## heavily Al-doped 4H-SiC (P6_3mc) with 2.08% substitution on the C sublattice (1.0×10²¹ cm⁻³), periodic array of neutral dopants, site beside 4 Si (hexagonal), at the undoped r2SCAN lattice, a competing form, moved to the site beside 4 Si (quasi-cubic), site symmetry 3m
r²SCAN results
remark: not checked against measurements
energy relative to the preferred form with site symmetry 3m: 0.01 eV
mean nearest-neighbor distance of Al: 2.202 Å
shortest nearest-neighbor distance of Al: 2.194 Å
longest nearest-neighbor distance of Al: 2.205 Å
displacement of Al from the lattice site: 0.03 Å
magnetic moment per dopant: 1 μB

## heavily In-doped 4H-SiC (P6_3mc) with 6.25% substitution on the C sublattice (3.0×10²¹ cm⁻³), periodic array of neutral dopants, site beside 4 Si (hexagonal), at the undoped r2SCAN lattice, a competing form, moved to the site beside 4 Si (quasi-cubic), site symmetry 3m
r²SCAN results
remark: not checked against measurements
energy relative to the preferred form with site symmetry 3m: 0.18 eV
mean nearest-neighbor distance of In: 2.343 Å
shortest nearest-neighbor distance of In: 2.271 Å
longest nearest-neighbor distance of In: 2.367 Å
displacement of In from the lattice site: 0.00 Å

## In-site-doped InP (F-43m) with 6.1×10²⁰ C atoms per cm³ (3.12% of that sublattice), periodic array of neutral dopants, at the undoped r2SCAN+rVV10 lattice, a competing form, site symmetry -43m
r²SCAN results
remark: not checked against measurements
energy relative to the preferred form with site symmetry 3m: 0.23 eV
mean nearest-neighbor distance of C: 2.023 Å
displacement of C from the lattice site: 0.00 Å

## 4H-SiC (P63mc) with As on 2.78% of the C sites (1.3×10²¹ cm⁻³), periodic array of neutral dopants, site beside 4 Si (hexagonal), at the undoped r2SCAN lattice, a competing form, moved to the site beside 4 Si (quasi-cubic), site symmetry 3m
r²SCAN results
remark: not checked against measurements
energy relative to the preferred form with site symmetry 3m: 0.03 eV
mean nearest-neighbor distance of As: 2.189 Å
shortest nearest-neighbor distance of As: 2.186 Å
longest nearest-neighbor distance of As: 2.197 Å
displacement of As from the lattice site: 0.03 Å

## heavily B-doped 4H-SiC (P6_3mc) with 6.25% substitution on the Si sublattice (3.0×10²¹ cm⁻³), periodic array of neutral dopants, site beside 4 C (hexagonal), at the undoped r2SCAN lattice, a competing form, moved to the site beside 4 C (quasi-cubic), site symmetry 3m
r²SCAN results
remark: not checked against measurements
energy relative to the preferred form with site symmetry 3m: 0.03 eV
mean nearest-neighbor distance of B: 1.781 Å
shortest nearest-neighbor distance of B: 1.709 Å
longest nearest-neighbor distance of B: 1.805 Å
displacement of B from the lattice site: 0.05 Å

## heavily Al-doped 4H-SiC (P6_3mc) with 2.78% substitution on the C sublattice (1.3×10²¹ cm⁻³), periodic array of neutral dopants, site beside 4 Si (quasi-cubic), at the undoped r2SCAN lattice, a competing form, moved to the site beside 4 Si (hexagonal), site symmetry 3m
r²SCAN results
remark: not checked against measurements
energy relative to the preferred form with site symmetry 3m: 0.00 eV
mean nearest-neighbor distance of Al: 2.195 Å
shortest nearest-neighbor distance of Al: 2.187 Å
longest nearest-neighbor distance of Al: 2.198 Å
displacement of Al from the lattice site: 0.04 Å
magnetic moment per dopant: 0.78 μB

## heavily As-doped 4H-SiC (P6_3mc) with 6.25% substitution on the C sublattice (3.0×10²¹ cm⁻³), periodic array of neutral dopants, site beside 4 Si (hexagonal), at the undoped r2SCAN lattice, a competing form, moved to the site beside 4 Si (quasi-cubic), site symmetry 3m
r²SCAN results
remark: not checked against measurements
energy relative to the preferred form with site symmetry 3m: 0.10 eV
mean nearest-neighbor distance of As: 2.191 Å
shortest nearest-neighbor distance of As: 2.190 Å
longest nearest-neighbor distance of As: 2.193 Å
displacement of As from the lattice site: 0.02 Å

## heavily Sb-doped 4H-SiC (P6_3mc) with 2.08% substitution on the Si sublattice (1.0×10²¹ cm⁻³), periodic array of neutral dopants, site beside 4 C (hexagonal), at the undoped r2SCAN lattice, a competing form, moved to the site beside 4 C (quasi-cubic), site symmetry 3m
r²SCAN results
remark: not checked against measurements
energy relative to the preferred form with site symmetry 3m: 0.01 eV
mean nearest-neighbor distance of Sb: 2.062 Å
shortest nearest-neighbor distance of Sb: 2.061 Å
longest nearest-neighbor distance of Sb: 2.063 Å
displacement of Sb from the lattice site: 0.01 Å

## P6_3mc ZnO with a substitutional H_O concentration of 8.8×10²⁰ cm⁻³ (2.08% of O sites), periodic array of neutral dopants, at the undoped r2SCAN lattice, a competing form, site symmetry m
r²SCAN results
remark: not checked against measurements
energy relative to the preferred form with site symmetry 3m: 0.00 eV
mean nearest-neighbor distance of H: 2.030 Å
shortest nearest-neighbor distance of H: 1.942 Å
longest nearest-neighbor distance of H: 2.252 Å
displacement of H from the lattice site: 0.10 Å

## heavily N-doped 4H-SiC (P6_3mc) with 2.08% substitution on the Si sublattice (1.0×10²¹ cm⁻³), periodic array of neutral dopants, site beside 4 C (hexagonal), at the undoped r2SCAN lattice, third-lowest competing form, moved to the site beside 4 C (quasi-cubic), site symmetry 3m
r²SCAN results
remark: not checked against measurements
energy relative to the preferred form with site symmetry 3m: 0.43 eV
mean nearest-neighbor distance of N: 1.772 Å
shortest nearest-neighbor distance of N: 1.719 Å
longest nearest-neighbor distance of N: 1.789 Å
displacement of N from the lattice site: 0.03 Å
magnetic moment per dopant: 0.93 μB

## 4H-SiC (P63mc) with Al on 6.25% of the C sites (3.0×10²¹ cm⁻³), periodic array of neutral dopants, site beside 4 Si (hexagonal), at the undoped r2SCAN lattice, a competing form, moved to the site beside 4 Si (quasi-cubic), site symmetry 3m
r²SCAN results
remark: not checked against measurements
energy relative to the preferred form with site symmetry 3m: 0.10 eV
mean nearest-neighbor distance of Al: 2.163 Å
shortest nearest-neighbor distance of Al: 2.141 Å
longest nearest-neighbor distance of Al: 2.171 Å
displacement of Al from the lattice site: 0.12 Å